1. Cs₃Sr₂Cl₇ (I4/mmm): hybrid DFT (HSE06) calculated smallest direct gap 6.42 eV, calculated SOC-corrected band gap 6.31 eV
2. Cs2EuI2Cl2 (I4/mmm): hybrid DFT (HSE06) calculated smallest direct gap 3.39 eV, calculated SOC-corrected band gap 3.07 eV